Relaxed structures from a DFT study of these cases:
- N on O's site with added H near the interface of amorphous SiO2 on amorphous InGaZnO4
- N on O's site near the interface of amorphous SiO2 on amorphous InGaZnO4

They can include metastable forms and reference structures, such as a clean host or a free molecule. Learned potentials proposed many of the starting structures, and made any amorphous part.

A periodic cell (Ga20HIn20NO149Si35Zn20, charge +1, net moment 1 μB), relaxed in r2SCAN:
246
Lattice="11 0 0 0 11 0 0 0 26.3236" pbc="T T T"
O 6.88 4.546 0.007
Si 9.34 10.099 0.086
O 4.733 10.284 0.129
O 7.643 9.973 0.154
O 6.719 1.892 0.404
O 9.77 0.561 0.486
O 1.567 7.463 0.531
Zn 8.839 2.158 0.611
O 4.644 3.754 0.586
Zn 0.46 5.783 0.59
Ga 6.295 0.151 0.73
O 2.152 2.494 0.746
O 2.07 10.404 0.827
In 5.423 5.803 0.944
O 9.558 6.02 1.017
O 10.026 9.034 1.135
O 6.659 7.482 1.166
In 8.659 7.592 1.899
Ga 0.943 8.748 1.88
Zn 3.021 3.877 1.971
In 1.891 1.001 2.211
O 9.076 3.234 2.195
O 1.085 4.735 2.203
O 6.083 10.799 2.503
O 4.326 5.415 2.693
Zn 4.633 9.393 2.679
O 2.733 8.468 2.834
Ga 10.716 3.618 2.88
O 10.978 7.502 3.083
O 6.037 2.854 3.189
O 0.744 10.26 3.159
O 3.52 10.942 3.331
O 0.491 2.038 3.387
Zn 7.886 2.471 3.462
O 3.18 2.553 3.452
Zn 3.693 7.008 3.744
O 8.186 8.559 3.684
Ga 5.577 4.523 3.796
O 7.04 5.641 3.919
Zn 0.827 5.93 3.878
Zn 7.419 10.297 3.877
In 5.047 1.218 4.006
Ga 2.265 9.839 4.154
O 8.573 0.833 4.252
O 5.16 8.244 4.256
O 10.389 4.542 4.517
In 10.656 0.618 4.691
In 9.982 8.187 4.794
O 2.433 6.159 4.934
Zn 6.853 7.419 4.867
Ga 2.573 2.227 5.166
O 6.178 10.915 5.3
O 1.773 0.582 5.425
In 8.43 4.947 5.362
O 4.793 4.609 5.461
O 7.296 3.174 5.629
O 2.689 9.022 5.716
O 10.613 9.839 5.783
O 4.279 1.908 5.936
O 8.611 6.966 5.873
Zn 5.039 9.326 5.969
O 0.203 7.005 6.115
O 10.084 1.885 6.33
O 1.887 3.567 6.293
Zn 10.882 3.668 6.343
Ga 3.176 5.002 6.275
In 7.901 1.239 6.365
Ga 1.908 7.536 6.501
Ga 5.652 3.518 6.742
O 6.23 7.96 6.942
O 9.43 4.77 7.304
In 2.041 10.5 7.258
O 3.034 6.405 7.442
Ga 9.999 6.632 7.51
O 8.213 10.513 7.464
O 4.278 10.171 7.591
Ga 4.549 0.988 7.659
O 6.162 1.857 7.683
O 6.566 4.902 7.74
Zn 10.075 9.828 7.655
O 4.011 3.92 7.888
Ga 7.533 8.856 7.874
O 1.575 8.629 8.17
O 2.8 1.272 8.285
Zn 10.365 1.663 8.325
Zn 5.661 6.64 8.347
O 9.217 8.129 8.32
O 0.363 0.025 8.447
Ga 2.396 3.063 8.411
O 8.497 2.212 8.561
Ga 7.986 4.032 8.597
O 0.56 3.256 8.721
O 0.35 6.153 8.786
In 2.281 6.962 9.384
Ga 6.862 1.469 9.524
O 4.348 7.666 9.474
O 6.86 9.153 9.587
Ga 10.787 4.658 9.677
O 5.095 0.714 9.769
Zn 4.851 4.15 9.768
In 4.777 9.63 9.76
O 8.943 4.909 9.944
Zn 0.933 9.634 9.94
O 6.616 3.307 10.022
O 3.133 3.083 10.225
O 6.297 6.189 10.401
O 3.522 5.587 10.545
O 2.831 10.118 10.724
O 10.263 10.312 10.718
In 3.079 1.137 10.808
In 8.413 9.437 10.9
O 7.728 0.769 11.068
O 1.401 8.021 11.08
Ga 7.939 5.93 11.162
O 0.609 4.995 11.294
Ga 4.775 6.794 11.277
O 9.865 2.638 11.367
Ga 10.484 0.913 11.625
Zn 2.465 4.299 11.55
O 8.995 7.351 11.64
In 7.856 2.858 11.806
O 1.226 1.492 11.855
O 4.749 8.546 12.03
In 0.185 6.891 12.328
O 5.738 2.651 12.49
O 7.603 4.8 12.584
Zn 10.867 3.796 12.659
In 2.677 8.988 12.705
O 7.554 9.391 12.821
O 3.599 1.125 12.924
O 4.534 5.808 13.058
O 9.902 0.094 13.253
Zn 7.872 0.291 13.263
O 2.391 4.275 13.445
O 2.174 6.975 13.434
Si 5.063 1.496 13.467
Ga 5.73 9.189 13.542
O 5.914 0.142 13.605
O 10.296 5.473 13.604
Zn 8.541 7.871 13.609
O 10.473 8.454 13.577
In 5.959 4.432 13.842
O 1.337 10.313 13.806
In 1.734 1.543 13.923
O 8.208 2.134 13.886
Si 3.075 5.689 13.895
Si 10.764 9.955 14.06
O 10.879 2.601 14.167
O 6.493 7.763 14.469
O 4.01 9.294 14.49
O 5.122 2.613 14.662
Si 9.422 2.537 14.905
Si 9.805 5.441 15.145
O 9.072 4.035 15.435
N 8.742 6.809 15.415
O 3.454 5.679 15.475
O 6.448 5.302 15.557
O 10.21 10.039 15.593
Si 6.988 6.786 15.67
O 2.381 1.917 15.775
H 9.212 7.486 16.016
O 0.08 5.602 16.113
Si 4.007 9.675 16.089
O 9.571 1.541 16.164
O 5.307 10.621 16.274
Si 9.405 0.003 16.623
O 2.692 10.457 16.602
O 7.821 10.683 16.596
O 4.436 3.722 16.977
Si 3.605 5.098 16.986
Si 2.496 1.012 17.087
O 6.651 7.395 17.124
O 4.216 8.409 17.052
Si 6.432 0.168 17.285
O 6.28 1.78 17.378
O 2.117 4.873 17.605
Si 0.599 5.428 17.624
Si 4.951 2.542 17.94
Si 5.229 7.482 17.906
O 1.189 1.136 18.024
O 3.759 1.446 18.021
O 4.448 6.075 17.975
O 9.978 10.746 18.102
O 0.562 6.923 18.261
O 10.613 4.463 18.476
O 6.298 10.562 18.777
Si 10.949 0.726 18.956
O 10.042 2.017 19.32
O 5.331 3.139 19.395
O 5.647 8.082 19.357
O 2.556 8.025 19.642
Si 1.089 7.335 19.723
Si 10.346 3.529 19.775
Si 5.752 9.605 19.951
O 0.467 10.994 20.288
O 3.119 4.093 20.424
O 0.085 8.387 20.432
O 4.226 9.931 20.399
O 1.213 5.995 20.61
O 0.672 3.456 20.691
Si 4.694 3.883 20.667
O 9.126 4.099 20.7
O 5.305 5.369 20.891
Si 3.257 8.752 20.922
Si 1.747 4.562 21.111
Si 0.562 9.713 21.255
O 6.633 9.77 21.287
O 4.013 7.609 21.796
O 2.079 9.454 21.773
O 4.934 3.015 22.008
Si 5.019 6.387 22.116
Si 8.811 3.959 22.283
O 7.516 3.033 22.529
O 6.466 6.979 22.482
O 10.68 9.952 22.561
O 1.924 4.686 22.706
Si 6.651 10.366 22.815
O 5.995 0.843 22.883
O 8.89 8.059 22.863
Si 6.075 2.44 22.994
O 10.144 3.41 23.016
O 8.537 5.411 23.017
Si 7.863 6.884 23.244
O 8.222 10.607 23.157
O 4.387 5.517 23.358
Si 9.387 9.525 23.387
Si 2.927 5.026 23.912
O 5.97 9.38 23.878
O 5.759 2.905 24.52
Si 10.562 3.422 24.586
O 2.371 6.318 24.736
O 0.727 2.33 24.837
O 2.965 3.665 24.807
O 7.608 6.929 24.858
O 9.756 9.507 24.955
O 2.839 9.063 25.096
O 2.981 0.895 25.158
O 10.903 4.912 25.185
O 9.124 3.159 25.335
Si 2.235 2.344 25.448
In 8.713 5.258 25.657
Si 2.764 7.548 25.717
In 6.186 8.442 25.651
Si 3.143 10.448 25.924
Si 5.941 3.213 26.096
O 4.319 7.261 26.196

A periodic cell (Ga20HIn20NO149Si35Zn20, charge +2), relaxed in r2SCAN:
246
Lattice="11 0 0 0 11 0 0 0 26.3236" pbc="T T T"
Si 9.313 10.098 0.121
O 4.737 10.287 0.1
O 7.622 9.977 0.187
O 6.721 1.902 0.417
O 9.753 0.561 0.521
O 1.551 7.477 0.518
Zn 8.834 2.168 0.612
O 4.645 3.758 0.575
Zn 0.446 5.791 0.577
Ga 6.279 0.165 0.73
O 2.161 2.507 0.731
O 2.078 10.413 0.818
In 5.405 5.808 0.907
O 9.536 6.026 0.993
O 6.612 7.501 1.173
O 9.999 9.04 1.178
In 8.609 7.582 1.878
Ga 0.93 8.742 1.874
Zn 3.025 3.878 1.956
In 1.897 1.008 2.19
O 9.067 3.236 2.205
O 1.077 4.739 2.193
O 6.066 10.799 2.504
O 4.326 5.42 2.681
Zn 4.63 9.383 2.67
O 2.747 8.463 2.826
Ga 10.714 3.623 2.874
O 0.001 7.492 3.085
O 6.027 2.858 3.185
O 0.743 10.25 3.15
O 3.518 10.938 3.329
O 0.481 2.034 3.361
O 3.165 2.548 3.44
Zn 7.875 2.493 3.481
Zn 3.696 7 3.736
O 8.176 8.552 3.678
Ga 5.576 4.532 3.784
O 7.041 5.645 3.933
Zn 0.844 5.919 3.863
Zn 7.422 10.294 3.852
In 5.042 1.217 3.995
Ga 2.266 9.831 4.138
O 8.564 0.836 4.247
O 5.162 8.241 4.276
O 10.392 4.538 4.521
In 10.655 0.609 4.655
In 9.986 8.178 4.771
O 2.436 6.156 4.941
Zn 6.859 7.418 4.877
Ga 2.562 2.213 5.155
O 6.199 10.907 5.289
O 1.749 0.571 5.413
In 8.433 4.948 5.38
O 4.791 4.594 5.454
O 7.314 3.168 5.61
O 2.65 9.021 5.713
O 10.536 9.853 5.773
O 4.262 1.881 5.915
O 8.614 6.969 5.869
Zn 5.059 9.322 5.966
O 0.201 7.026 6.123
O 10.106 1.862 6.326
O 1.89 3.557 6.291
Zn 10.885 3.661 6.328
Ga 3.18 4.985 6.277
In 7.912 1.228 6.356
Ga 1.918 7.515 6.484
Ga 5.666 3.525 6.734
O 6.242 7.957 6.96
In 2.01 10.491 7.246
O 9.464 4.786 7.322
O 3.033 6.393 7.442
Ga 10.007 6.648 7.511
Ga 4.524 0.97 7.64
O 6.147 1.844 7.624
Zn 10.023 9.841 7.633
O 4.278 10.145 7.562
O 8.152 10.544 7.564
O 6.595 4.922 7.701
O 4.024 3.903 7.893
Ga 7.526 8.844 7.927
O 2.766 1.245 8.237
O 1.598 8.636 8.201
Zn 10.358 1.662 8.329
O 9.226 8.138 8.318
Ga 2.406 3.033 8.406
Zn 5.677 6.607 8.357
O 8.507 2.238 8.488
O 0.314 10.999 8.477
Ga 7.978 4.045 8.618
O 0.568 3.239 8.724
O 0.366 6.183 8.803
Ga 6.842 1.466 9.407
In 2.309 6.958 9.383
O 4.377 7.618 9.488
Ga 10.785 4.664 9.617
O 5.061 0.696 9.696
O 6.853 9.065 9.651
In 4.765 9.603 9.726
Zn 4.854 4.093 9.805
Zn 0.914 9.616 9.93
O 6.643 3.294 9.954
O 8.961 4.905 9.963
O 3.144 3.039 10.219
O 6.316 6.124 10.473
O 3.489 5.565 10.572
O 2.824 10.1 10.718
O 7.682 0.694 10.88
In 3.133 1.114 10.896
In 8.354 9.645 10.931
O 10.329 10.282 10.873
O 1.358 8.009 11.097
O 0.552 4.91 11.293
Ga 7.945 5.824 11.255
Ga 4.787 6.728 11.319
O 9.779 2.486 11.42
Zn 2.405 4.252 11.514
Ga 10.596 0.871 11.802
In 7.755 2.658 11.832
O 9.014 7.271 11.782
O 1.277 1.599 11.939
O 4.737 8.508 12.028
In 0.164 6.812 12.28
O 5.726 2.511 12.359
Zn 10.649 3.767 12.599
O 7.627 4.632 12.631
In 2.678 8.952 12.692
O 7.61 9.406 12.903
O 3.614 1.077 12.989
O 4.547 5.701 13.066
O 2.43 4.162 13.446
O 2.163 6.866 13.378
O 9.898 10.986 13.378
Si 5.1 1.506 13.501
Ga 5.683 9.194 13.529
O 5.938 0.104 13.613
O 10.332 5.428 13.633
Zn 8.362 7.782 13.592
Zn 7.894 0.163 13.816
O 1.396 10.266 13.752
In 5.929 4.211 13.89
Si 3.095 5.618 13.888
O 10.585 8.375 13.905
In 1.939 2.007 13.966
O 8.214 2.055 14.015
O 10.849 2.609 14.122
Si 10.896 10.021 14.217
O 6.433 7.68 14.359
O 4.012 9.239 14.498
O 5.06 2.498 14.753
H 10.625 7.907 14.758
Si 9.46 2.528 14.972
Si 9.736 5.439 15.152
N 8.626 6.739 15.222
O 9.092 4.01 15.509
O 3.4 5.648 15.473
O 6.34 5.251 15.554
Si 6.934 6.717 15.611
O 10.398 10.086 15.755
O 2.093 2.032 15.945
O 10.974 5.762 16.137
Si 4.011 9.701 16.078
O 9.706 1.565 16.237
O 5.364 10.575 16.242
O 7.878 10.775 16.436
O 2.705 10.54 16.491
Si 9.472 0.041 16.704
O 4.37 3.74 17.042
Si 3.55 5.111 17.006
O 6.571 7.411 17.012
Si 2.433 1.026 17.135
O 4.158 8.464 17.09
Si 6.478 0.18 17.23
O 6.273 1.778 17.367
O 2.038 4.933 17.585
Si 0.54 5.537 17.641
Si 4.936 2.534 17.937
Si 5.194 7.507 17.883
O 3.751 1.429 18.003
O 4.394 6.113 17.965
O 1.204 0.96 18.177
O 9.869 10.785 18.229
O 0.573 7.026 18.276
O 10.544 4.579 18.484
O 6.446 10.523 18.704
Si 10.891 0.745 19.071
O 10.04 2.103 19.295
O 5.703 8.082 19.312
O 5.342 3.106 19.4
O 2.604 8.116 19.614
Si 1.15 7.407 19.729
Si 10.315 3.614 19.77
Si 5.852 9.607 19.898
O 4.332 9.979 20.33
O 3.114 4.036 20.404
O 0.292 0.071 20.468
O 0.16 8.435 20.486
O 1.32 6.046 20.572
O 0.646 3.537 20.668
Si 4.694 3.868 20.657
O 9.103 4.161 20.718
O 5.26 5.377 20.861
Si 3.328 8.84 20.881
Si 1.771 4.59 21.084
O 6.721 9.768 21.241
Si 0.607 9.752 21.336
O 2.175 9.596 21.722
O 4.056 7.676 21.76
O 4.946 3.024 22.013
Si 5.017 6.413 22.079
Si 8.813 3.981 22.3
O 6.486 6.96 22.435
O 7.524 3.053 22.541
O 1.931 4.707 22.681
O 10.815 9.845 22.717
O 6.057 0.839 22.84
Si 6.736 10.371 22.769
O 8.903 8.05 22.881
Si 6.09 2.435 22.984
O 10.15 3.418 23.014
O 8.54 5.414 23.085
O 8.313 10.615 23.099
O 4.378 5.566 23.337
Si 7.85 6.898 23.252
Si 9.428 9.501 23.419
O 6.064 9.383 23.838
Si 2.926 5.05 23.89
O 5.759 2.872 24.518
Si 10.571 3.421 24.582
O 2.353 6.33 24.724
O 0.738 2.335 24.828
O 2.97 3.688 24.789
O 7.565 6.946 24.862
O 9.71 9.482 25.005
O 2.991 0.911 25.147
O 2.829 9.078 25.078
O 10.901 4.915 25.181
O 9.137 3.154 25.34
Si 2.249 2.362 25.431
In 8.705 5.265 25.613
In 6.164 8.467 25.634
Si 2.747 7.562 25.699
Si 3.141 10.461 25.905
Si 5.944 3.212 26.084
O 4.303 7.276 26.178
O 6.879 4.55 26.308

A periodic cell (Ga20HIn20NO149Si35Zn20, charge +2), relaxed in r2SCAN:
246
Lattice="11 0 0 0 11 0 0 0 26.3236" pbc="T T T"
O 6.87 4.541 0.002
Si 9.306 10.092 0.12
O 4.718 10.28 0.129
O 7.614 9.969 0.185
O 6.706 1.894 0.412
O 9.743 0.557 0.507
O 1.55 7.467 0.525
Zn 8.822 2.162 0.619
O 4.63 3.755 0.578
Zn 0.447 5.784 0.582
Ga 6.271 0.158 0.734
O 2.149 2.5 0.74
O 2.056 10.403 0.827
In 5.402 5.801 0.92
O 9.54 6.016 1.012
O 6.627 7.484 1.174
O 9.997 9.038 1.178
In 8.623 7.576 1.897
Ga 0.93 8.746 1.875
Zn 3.019 3.874 1.966
In 1.891 1.005 2.203
O 9.066 3.23 2.209
O 1.078 4.737 2.2
O 6.072 10.801 2.51
O 4.328 5.416 2.691
Zn 4.628 9.387 2.665
O 2.739 8.463 2.827
Ga 10.711 3.623 2.879
O 10.992 7.495 3.086
O 6.034 2.86 3.188
O 0.741 10.252 3.166
O 3.518 10.942 3.328
O 0.485 2.039 3.376
O 3.172 2.55 3.451
Zn 7.882 2.491 3.496
Zn 3.696 7.003 3.736
O 8.178 8.547 3.694
Ga 5.581 4.531 3.791
O 7.044 5.648 3.947
Zn 0.842 5.924 3.867
Zn 7.424 10.292 3.859
In 5.047 1.218 3.997
Ga 2.271 9.83 4.141
O 8.572 0.83 4.258
O 5.159 8.246 4.263
O 10.388 4.544 4.524
In 10.663 0.613 4.671
In 9.991 8.186 4.781
O 2.439 6.157 4.94
Zn 6.854 7.419 4.882
Ga 2.576 2.219 5.168
O 6.197 10.906 5.294
O 1.762 0.579 5.428
In 8.429 4.951 5.396
O 4.796 4.592 5.459
O 7.324 3.158 5.61
O 2.675 9.028 5.715
O 10.549 9.855 5.788
O 4.281 1.891 5.929
O 8.631 6.973 5.899
Zn 5.048 9.325 5.958
O 0.214 7.032 6.12
O 10.113 1.868 6.338
O 1.898 3.56 6.303
Zn 10.894 3.665 6.319
Ga 3.185 4.99 6.277
In 7.918 1.222 6.362
Ga 1.929 7.524 6.485
Ga 5.667 3.51 6.735
O 6.24 7.952 6.938
O 9.472 4.773 7.326
In 2.034 10.501 7.256
O 3.052 6.402 7.438
Ga 10.006 6.654 7.501
O 6.174 1.839 7.644
Zn 10.043 9.846 7.649
O 4.292 10.15 7.573
O 8.166 10.538 7.563
Ga 4.554 0.971 7.654
O 6.61 4.911 7.683
O 4.037 3.913 7.903
Ga 7.53 8.836 7.897
O 1.604 8.644 8.191
O 2.8 1.252 8.265
Zn 10.389 1.673 8.333
Zn 5.659 6.599 8.328
O 9.231 8.146 8.341
Ga 2.425 3.041 8.425
O 0.338 0.005 8.491
O 8.528 2.209 8.525
Ga 7.99 4.027 8.602
O 0.589 3.249 8.754
O 0.366 6.184 8.782
In 2.303 6.963 9.377
Ga 6.89 1.424 9.45
O 4.376 7.624 9.479
Ga 10.782 4.683 9.621
O 6.867 9.06 9.625
O 5.114 0.683 9.723
In 4.788 9.6 9.73
Zn 4.875 4.112 9.81
O 6.655 3.276 9.937
Zn 0.952 9.639 9.941
O 8.95 4.898 9.961
O 3.168 3.052 10.237
O 6.277 6.075 10.424
O 3.477 5.579 10.569
O 2.857 10.114 10.725
In 3.162 1.126 10.904
In 8.445 9.479 10.872
O 10.361 10.29 10.901
O 7.749 0.673 10.982
O 1.384 8.017 11.073
Ga 7.922 5.876 11.212
O 0.55 4.98 11.293
Ga 4.783 6.731 11.301
O 9.801 2.546 11.387
Zn 2.389 4.277 11.501
O 8.959 7.331 11.684
Ga 10.597 0.921 11.759
In 7.768 2.778 11.768
O 1.292 1.599 11.931
O 4.775 8.509 12.013
In 0.152 6.9 12.313
O 5.746 2.541 12.352
Zn 10.64 3.841 12.576
O 7.613 4.709 12.614
In 2.717 8.934 12.671
O 7.628 9.424 12.841
O 3.619 1.12 13.002
O 4.556 5.726 13.068
Zn 7.889 0.289 13.347
O 9.941 0.109 13.416
O 2.434 4.19 13.435
O 2.178 6.89 13.371
Si 5.116 1.54 13.495
Ga 5.733 9.215 13.501
O 5.943 0.126 13.576
O 10.282 5.479 13.611
O 10.415 8.42 13.647
Zn 8.473 7.877 13.656
O 1.398 10.177 13.741
In 1.942 2.07 13.946
O 8.216 2.111 13.927
In 5.945 4.238 13.894
Si 3.102 5.643 13.883
Si 10.859 9.912 13.989
O 10.865 2.686 14.088
O 6.541 7.701 14.314
O 4.066 9.232 14.486
O 5.092 2.52 14.757
Si 9.458 2.557 14.891
Si 9.747 5.466 15.151
N 8.663 6.777 15.305
O 9.084 4.019 15.477
O 3.386 5.664 15.473
O 6.313 5.302 15.554
Si 6.964 6.741 15.608
O 10.342 9.975 15.711
O 2.09 2.06 15.927
O 9.736 1.515 16.109
O 0.011 5.682 16.128
Si 4.021 9.715 16.056
H 10.603 9.177 16.207
O 5.359 10.605 16.246
O 2.703 10.558 16.442
O 7.859 10.761 16.554
Si 9.412 0.086 16.71
O 4.378 3.761 17.037
Si 3.562 5.133 17.003
O 6.56 7.484 16.978
Si 2.464 1.048 17.096
O 4.138 8.496 17.095
Si 6.439 0.205 17.268
O 6.295 1.81 17.374
O 2.065 4.952 17.619
Si 0.548 5.504 17.638
Si 4.948 2.559 17.927
O 4.417 6.136 17.949
Si 5.193 7.539 17.866
O 3.786 1.43 17.962
O 1.262 0.981 18.173
O 9.983 10.748 18.153
O 0.525 7.008 18.265
O 10.563 4.538 18.487
O 6.365 10.573 18.75
Si 10.954 0.734 19.051
O 10.055 2.059 19.26
O 5.695 8.101 19.304
O 5.33 3.11 19.402
O 2.558 8.072 19.624
Si 1.099 7.373 19.73
Si 10.323 3.57 19.766
Si 5.797 9.616 19.922
O 4.269 9.95 20.348
O 0.324 0.036 20.437
O 3.108 4.055 20.412
O 0.111 8.411 20.478
O 1.246 6.006 20.565
O 0.651 3.482 20.672
Si 4.686 3.865 20.664
O 9.101 4.101 20.705
O 5.275 5.364 20.872
Si 3.285 8.792 20.893
Si 1.748 4.568 21.09
Si 0.576 9.72 21.334
O 6.666 9.769 21.264
O 2.129 9.526 21.75
O 4.03 7.636 21.759
O 4.929 3.01 22.013
Si 5.008 6.392 22.092
Si 8.801 3.955 22.293
O 7.509 3.03 22.536
O 6.463 6.963 22.457
O 1.909 4.705 22.685
O 10.762 9.863 22.693
Si 6.692 10.363 22.795
O 6.02 0.833 22.87
O 8.883 8.042 22.876
Si 6.071 2.43 22.994
O 10.137 3.404 23.017
O 8.527 5.402 23.041
O 8.27 10.602 23.12
Si 7.843 6.877 23.247
O 4.365 5.537 23.34
Si 9.394 9.494 23.422
Si 2.91 5.035 23.896
O 6.019 9.375 23.862
O 5.747 2.888 24.52
Si 10.553 3.413 24.588
O 2.35 6.321 24.73
O 0.719 2.325 24.838
O 2.95 3.671 24.789
O 7.572 6.92 24.86
O 9.698 9.469 25.002
O 2.823 9.068 25.089
O 2.975 0.898 25.158
O 10.889 4.907 25.185
O 9.117 3.15 25.341
Si 2.23 2.349 25.441
In 8.7 5.255 25.641
In 6.17 8.447 25.647
Si 2.745 7.552 25.707
Si 3.127 10.45 25.92
Si 5.93 3.209 26.092
O 4.302 7.265 26.184

A periodic cell (Ga20HIn20NO149Si35Zn20, charge +2), relaxed in r2SCAN:
246
Lattice="11 0 0 0 11 0 0 0 26.3236" pbc="T T T"
O 6.868 4.548 0.005
Si 9.308 10.097 0.116
O 4.725 10.289 0.116
O 7.615 9.974 0.184
O 6.708 1.9 0.42
O 9.744 0.564 0.497
O 1.548 7.476 0.524
Zn 8.825 2.169 0.616
O 4.628 3.76 0.579
Zn 0.442 5.794 0.583
Ga 6.274 0.163 0.735
O 2.149 2.509 0.739
O 2.065 10.413 0.829
In 5.397 5.808 0.92
O 9.536 6.03 1.008
O 6.618 7.494 1.174
O 9.997 9.046 1.178
In 8.615 7.588 1.893
Ga 0.929 8.751 1.877
Zn 3.017 3.882 1.969
In 1.897 1.013 2.204
O 9.064 3.241 2.204
O 1.077 4.745 2.199
O 6.072 10.805 2.511
O 4.325 5.423 2.693
Zn 4.635 9.39 2.676
O 2.745 8.468 2.828
Ga 10.71 3.629 2.876
O 10.996 7.502 3.089
O 6.028 2.866 3.191
O 0.743 10.256 3.166
O 3.521 10.947 3.334
O 0.479 2.041 3.364
Zn 7.879 2.503 3.491
O 3.167 2.556 3.455
Zn 3.697 7.008 3.743
O 8.176 8.558 3.688
Ga 5.579 4.538 3.795
O 7.041 5.653 3.944
Zn 0.842 5.93 3.869
Zn 7.43 10.305 3.857
In 5.046 1.225 4.005
Ga 2.273 9.834 4.14
O 8.571 0.846 4.259
O 5.16 8.25 4.276
O 10.391 4.549 4.521
In 10.664 0.621 4.666
In 9.989 8.194 4.78
O 2.437 6.164 4.947
Zn 6.859 7.427 4.884
Ga 2.575 2.226 5.175
O 6.205 10.916 5.294
O 1.757 0.586 5.428
In 8.432 4.955 5.391
O 4.796 4.6 5.465
O 7.321 3.17 5.612
O 2.658 9.035 5.717
O 10.506 9.873 5.789
O 4.276 1.895 5.936
O 8.627 6.975 5.884
Zn 5.064 9.337 5.966
O 0.212 7.045 6.124
O 10.121 1.879 6.334
O 1.898 3.571 6.306
Zn 10.896 3.68 6.323
Ga 3.185 4.996 6.284
In 7.922 1.231 6.364
Ga 1.928 7.529 6.489
Ga 5.667 3.521 6.743
O 6.243 7.966 6.952
O 9.475 4.787 7.325
In 2.037 10.509 7.256
O 3.064 6.417 7.441
Ga 10.004 6.662 7.504
O 6.17 1.85 7.637
O 4.285 10.156 7.57
O 8.133 10.561 7.605
Ga 4.549 0.978 7.67
O 6.603 4.923 7.698
Zn 10.018 9.868 7.657
O 4.04 3.932 7.916
Ga 7.522 8.843 7.938
O 1.61 8.652 8.202
O 2.792 1.266 8.271
Zn 10.396 1.689 8.332
Zn 5.62 6.598 8.3
O 9.231 8.155 8.324
Ga 2.435 3.058 8.444
O 0.337 0.017 8.473
O 8.537 2.232 8.496
Ga 7.985 4.039 8.618
O 0.596 3.261 8.766
O 0.366 6.194 8.788
Ga 6.896 1.426 9.418
In 2.301 6.968 9.385
O 4.386 7.617 9.487
Ga 10.774 4.693 9.627
O 5.104 0.685 9.706
O 6.859 9.033 9.668
In 4.781 9.6 9.739
Zn 4.903 4.13 9.844
Zn 0.945 9.634 9.933
O 6.676 3.263 9.951
O 8.944 4.921 9.961
O 3.188 3.064 10.251
O 6.235 6.003 10.484
O 3.436 5.601 10.603
O 2.846 10.115 10.719
O 10.342 10.292 10.833
O 7.732 0.663 10.918
In 3.155 1.127 10.898
In 8.409 9.53 10.937
O 1.381 8.021 11.086
Ga 7.903 5.844 11.247
O 0.523 4.979 11.307
Ga 4.76 6.738 11.32
O 9.796 2.518 11.401
Zn 2.364 4.268 11.509
O 8.918 7.315 11.718
Ga 10.592 0.883 11.765
In 7.77 2.695 11.807
O 1.283 1.601 11.926
O 4.742 8.51 12.035
In 0.094 6.917 12.281
O 5.742 2.525 12.358
Zn 10.658 3.798 12.59
O 7.651 4.654 12.647
In 2.67 8.947 12.706
O 7.622 9.444 12.911
O 3.622 1.087 12.999
O 4.539 5.717 13.097
O 9.908 0.076 13.354
O 2.419 4.158 13.441
O 2.128 6.864 13.427
Si 5.108 1.529 13.504
Ga 5.709 9.214 13.521
O 5.95 0.128 13.619
O 10.347 5.465 13.65
O 10.41 8.419 13.635
Zn 7.916 0.242 13.658
Zn 8.489 7.909 13.724
O 1.35 10.204 13.737
In 5.949 4.226 13.893
Si 3.08 5.611 13.881
In 1.916 1.98 13.957
O 8.214 2.12 14.017
O 10.86 2.667 14.128
Si 10.813 9.918 14.11
O 6.532 7.702 14.319
O 4.043 9.235 14.5
O 5.073 2.522 14.755
Si 9.479 2.532 14.976
Si 9.655 5.459 15.1
N 8.639 6.754 15.339
O 3.287 5.636 15.497
O 9.141 4.02 15.573
O 6.266 5.313 15.555
H 0.809 6.114 15.591
Si 6.948 6.742 15.613
O 10.315 10.023 15.659
O 2.105 2.078 15.935
O 0.108 5.667 16.101
Si 4.006 9.719 16.074
O 9.719 1.531 16.209
O 5.358 10.582 16.263
O 2.7 10.575 16.451
O 7.869 10.762 16.476
Si 9.474 10.99 16.647
O 4.404 3.741 17.04
Si 3.581 5.1 17.01
O 6.532 7.484 16.981
Si 2.439 1.054 17.112
O 4.104 8.487 17.102
Si 6.481 0.179 17.247
O 6.288 1.781 17.378
O 2.08 4.889 17.651
Si 0.595 5.46 17.751
Si 4.95 2.528 17.939
O 4.398 6.13 17.95
Si 5.172 7.54 17.867
O 3.757 1.436 17.991
O 1.219 0.999 18.166
O 9.929 10.731 18.162
O 0.552 6.981 18.267
O 10.523 4.51 18.456
O 6.414 10.542 18.731
Si 10.901 0.707 19.026
O 10.018 2.045 19.282
O 5.675 8.092 19.309
O 5.335 3.099 19.409
O 2.572 8.088 19.617
Si 1.122 7.385 19.735
Si 10.291 3.545 19.772
Si 5.818 9.613 19.909
O 4.29 9.968 20.336
O 0.302 0.03 20.423
O 3.102 4.015 20.422
O 1.276 5.992 20.528
O 0.123 8.398 20.488
O 0.636 3.495 20.649
Si 4.685 3.854 20.668
O 9.089 4.116 20.707
O 5.246 5.366 20.86
Si 3.3 8.819 20.885
Si 1.75 4.556 21.089
Si 0.576 9.729 21.324
O 6.677 9.764 21.259
O 2.136 9.553 21.73
O 4.03 7.654 21.756
O 4.937 3.014 22.022
Si 4.999 6.4 22.081
Si 8.798 3.963 22.299
O 6.461 6.955 22.442
O 7.514 3.029 22.542
O 1.896 4.714 22.681
O 10.77 9.854 22.692
Si 6.701 10.361 22.788
O 6.026 0.83 22.868
O 8.879 8.043 22.875
Si 6.077 2.427 23
O 10.141 3.416 23.012
O 8.523 5.407 23.047
O 8.278 10.605 23.115
Si 7.834 6.882 23.246
O 4.353 5.548 23.33
Si 9.399 9.493 23.419
Si 2.901 5.047 23.893
O 6.029 9.369 23.851
O 5.75 2.884 24.526
Si 10.553 3.423 24.587
O 2.341 6.334 24.723
O 0.719 2.334 24.836
O 2.947 3.683 24.786
O 7.559 6.925 24.857
O 9.7 9.468 25
O 2.822 9.078 25.087
O 2.975 0.909 25.156
O 10.888 4.915 25.185
O 9.115 3.158 25.336
Si 2.23 2.359 25.44
In 8.696 5.263 25.639
In 6.163 8.456 25.645
Si 2.741 7.561 25.705
Si 3.131 10.46 25.918
Si 5.931 3.213 26.096
O 4.297 7.269 26.179
